DFT results

Calculations on LaHCl2 in R3m with r2SCAN+rVV10 yield a layer thickness between outermost nuclei of 3.56 Å, a layer strain when freed of 0.0 %, a layer spacing in the crystal of 6.41 Å and a shortest contact between layers of 3.69 Å. With r2SCAN+rVV10, we obtain for PdSe8Cl2 in Pbca a layer thickness between outermost nuclei of 6.49 Å, a layer spacing in the crystal of 6.83 Å and a shortest contact between layers of 3.19 Å. With r2SCAN+rVV10, we obtain for BaAsSe2F in P-1 a layer thickness between outermost nuclei of 10.49 Å, a layer spacing in the crystal of 13.40 Å and a shortest contact between layers of 3.54 Å. With r2SCAN+rVV10, we obtain for FeTaTe3 in P21/m a layer thickness between outermost nuclei of 4.56 Å, a layer spacing in the crystal of 6.96 Å and a shortest contact between layers of 3.82 Å. Calculations on ZrSe2S in P2_1/m with r2SCAN+rVV10 yield a layer thickness between outermost nuclei of 6.44 Å, a layer strain when freed of 0.0 %, a layer spacing in the crystal of 9.44 Å and a shortest contact between layers of 3.77 Å. With r2SCAN+rVV10, we obtain for C7H6CuN4 in Cmcm a layer thickness between outermost nuclei of 6.89 Å, a layer spacing in the crystal of 5.87 Å and a shortest contact between layers of 2.63 Å. Calculations on La2SiO4I2 in P-1 with r2SCAN+rVV10 yield a layer thickness between outermost nuclei of 8.10 Å, a layer spacing in the crystal of 11.10 Å and a shortest contact between layers of 4.15 Å. Calculations on TiSnSe4 in C2/m with r2SCAN+rVV10 yield a layer thickness between outermost nuclei of 3.11 Å, a layer spacing in the crystal of 6.05 Å and a shortest contact between layers of 3.59 Å. Calculations on La3P2 in P-3m1 with r2SCAN+rVV10 yield a layer thickness between outermost nuclei of 6.68 Å, a layer strain when freed of -0.2 %, a layer spacing in the crystal of 10.35 Å and a shortest contact between layers of 4.34 Å. Calculations on Sr6PdN in C2/m with r2SCAN+rVV10 yield a layer thickness between outermost nuclei of 3.67 Å, a layer spacing in the crystal of 6.29 Å and a shortest contact between layers of 4.39 Å. With r2SCAN+rVV10, we obtain for HfTaSe4 in C2/m a layer thickness between outermost nuclei of 3.22 Å, a layer strain when freed of 0.0 %, a layer spacing in the crystal of 6.24 Å and a shortest contact between layers of 3.66 Å. Calculations on MgGa2Br4 in C2/m with r2SCAN+rVV10 yield a layer thickness between outermost nuclei of 3.40 Å, a layer spacing in the crystal of 5.39 Å and a shortest contact between layers of 3.50 Å. With r2SCAN+rVV10, we obtain for MnTi3S8 in R-3m a layer thickness between outermost nuclei of 2.82 Å, a layer strain when freed of 0.0 %, a layer spacing in the crystal of 5.91 Å and a shortest contact between layers of 3.65 Å. With r2SCAN+rVV10, we obtain for Nb2PtSe4S2 in C2/m a layer thickness between outermost nuclei of 3.53 Å, a layer spacing in the crystal of 6.07 Å and a shortest contact between layers of 3.54 Å. Calculations on CuPd2F11 in Ibam with r2SCAN+rVV10 yield a layer thickness between outermost nuclei of 4.21 Å, a layer spacing in the crystal of 5.34 Å and a shortest contact between layers of 2.56 Å. With r2SCAN+rVV10, we obtain for Ba3Pt in Cmmm a layer thickness between outermost nuclei of 4.19 Å, a layer spacing in the crystal of 6.96 Å and a shortest contact between layers of 4.23 Å. Calculations on Nb2PdSe4S2 in C2/m with r2SCAN+rVV10 yield a layer thickness between outermost nuclei of 3.54 Å, a layer spacing in the crystal of 6.06 Å and a shortest contact between layers of 3.53 Å. With r2SCAN+rVV10, we obtain for Ba6Pd2Cu in C2/m a layer thickness between outermost nuclei of 3.36 Å, a layer strain when freed of 0.4 %, a layer spacing in the crystal of 7.28 Å and a shortest contact between layers of 4.60 Å. Calculations on GaSe in C2/m with r2SCAN+rVV10 yield a layer thickness between outermost nuclei of 5.22 Å, a layer spacing in the crystal of 7.08 Å and a shortest contact between layers of 3.71 Å. Calculations on Sr4InN in Cmcm with r2SCAN+rVV10 yield a layer thickness between outermost nuclei of 7.14 Å, a layer spacing in the crystal of 9.81 Å and a shortest contact between layers of 3.86 Å. Calculations on KB5O6(OH)4·2H2O in Aea2 with r2SCAN+rVV10 yield a layer thickness between outermost nuclei of 5.62 Å, a layer spacing in the crystal of 5.54 Å and a shortest contact between layers of 1.67 Å. With r2SCAN+rVV10, we obtain for SrAgTeI in R-3m a layer thickness between outermost nuclei of 11.35 Å, a layer strain when freed of 0.0 %, a layer spacing in the crystal of 14.68 Å and a shortest contact between layers of 4.31 Å. Calculations on FeVTe4 in C2/m with r2SCAN+rVV10 yield a layer thickness between outermost nuclei of 3.30 Å, a layer spacing in the crystal of 6.48 Å and a shortest contact between layers of 3.89 Å. With r2SCAN+rVV10, we obtain for SrCaNiGa in R3m a layer thickness between outermost nuclei of 3.75 Å, a layer strain when freed of 1.8 %, a layer spacing in the crystal of 7.71 Å and a shortest contact between layers of 4.43 Å. Calculations on Pr2BC in C2/m with r2SCAN+rVV10 yield a layer thickness between outermost nuclei of 3.37 Å, a layer spacing in the crystal of 6.72 Å and a shortest contact between layers of 4.33 Å. Calculations on C2H3CuN4S in P2_1/c with r2SCAN+rVV10 yield a layer thickness between outermost nuclei of 7.45 Å, a layer spacing in the crystal of 6.68 Å and a shortest contact between layers of 2.66 Å. Calculations on Al2Si2O5(OH)4 in Cc with r2SCAN+rVV10 yield a layer thickness between outermost nuclei of 5.26 Å, a layer spacing in the crystal of 7.13 Å and a shortest contact between layers of 1.93 Å. With r2SCAN+rVV10, we obtain for Nb2AsS10 in P21212 a layer thickness between outermost nuclei of 8.63 Å, a layer spacing in the crystal of 7.20 Å and a shortest contact between layers of 3.12 Å. Calculations on CdClF in R-3m with r2SCAN+rVV10 yield a layer thickness between outermost nuclei of 5.94 Å, a layer strain when freed of -0.2 %, a layer spacing in the crystal of 8.85 Å and a shortest contact between layers of 3.68 Å. Calculations on YO(NO3) in Aem2 with r2SCAN+rVV10 yield a layer thickness between outermost nuclei of 8.76 Å, a layer spacing in the crystal of 9.51 Å and a shortest contact between layers of 2.86 Å. With r2SCAN+rVV10, we obtain for Nb2Se3 in C2/m a layer thickness between outermost nuclei of 4.70 Å, a layer strain when freed of 0.0 %, a layer spacing in the crystal of 6.70 Å and a shortest contact between layers of 3.60 Å. With r2SCAN+rVV10, we obtain for Sr2PdAl in R3m a layer thickness between outermost nuclei of 4.08 Å, a layer strain when freed of 1.7 %, a layer spacing in the crystal of 8.15 Å and a shortest contact between layers of 4.56 Å.